DFT results

chalcopyrite copper indium diselenide, (110) slab, t_film = 6.1 Å / DFT-LDA (remark: doubtful: it includes the strain energy of another functional's geometry) / surface energy 0.5 J m⁻²
TiMoN₂ in P3̄m1, (101̄0) slab, t_film = 7.4 Å / DFT (PBEsol) / surface energy 2.3 J m⁻²
rock-salt InN in Fm-3m, (001) surface, 4.7 Å film / DFT-LDA (remark: doubtful: it includes the strain energy of another functional's geometry) / surface energy 1.1 J m⁻²
α-SnO in P4/nmm, Sb substituting for Sn, 1 in 16 / r2SCAN+D3(BJ) / cell length a 3.789 Å / c lattice constant 4.683 Å / mean distance between the dopant and its 4 nearest neighbours 2.103 Å / change in cell volume per atom -2.263 %
CrMoCN in P3m1, (11-20) surface, 5.6 Å film / DFT (PBE) (remark: doubtful) / density of states within about 0.2 eV of the Fermi energy 0.693 states/eV per atom
TiMo₃CN₃ in P3m1 / DFT (PBE) / density of states within about 0.4 eV of the Fermi energy 0.333 states/eV per atom
TaVN₂ in P3, neutral vanadium vacancy defect (Va(V)) (site 2 of 3), periodic cell with 36 atoms / DFT (PBEsol) / density of states within about 0.4 eV of the Fermi energy 0.284 states/eV per atom
PtCu₅ in P3̄m1 / SevenNet-l3i5 (machine-learned potential) / mean atomic volume 13 Å³/atom
defect chalcopyrite CdAl2S4 in I-4 / DFT (PBEsol) / ΔH_f -1.0 eV atom⁻¹
α-cristobalite silica, neutral O vacancy defect (Vac(O)), periodic cell with 24 atoms / HSE06@PBE / calculated widest gap in the density of states around E_F 7.102 eV / calculated ε(lowest unoccupied) − ε(highest occupied) 7.102 eV; vs experimental value: undoped SiO2 (quartz, P3121): band gap = 9.0 eV (approximate)
Mg₂ZnCl₆ in C2/m / r2SCAN+D3(BJ) / calculated E_gap 5.4 eV
HfTa₂O₆ in P3̄m1 / RPBE (remark: doubtful: it includes the strain energy of another functional's geometry) / ΔH_f -2.5 eV atom⁻¹
CoSbO₄ in Imma, (110) slab, t_film = 4.2 Å / PBE+rVV10L / IP 5.7 eV
lanthanum tritelluride (LaTe₃), neutral La vacancy defect (Vac(La)) in a sheet, periodic cell with 32 atoms / rev-vdW-DF2 / density of states within about 0.4 eV of the Fermi energy 0.779 states/eV per atom
In₃Al₂P₂As₃ in Cm, neutral In antisite on the Al site (In(Al)) (next to 3 As and 1 P), 30 atoms per supercell, pure elements as reference / DFT (PBE) / defect formation energy 0.5 eV
Al₃P₂As in P3m1, (112̄0) slab, t_film = 7.8 Å / PET-OMat-S (machine-learned potential) / surface energy 0.8 J m⁻²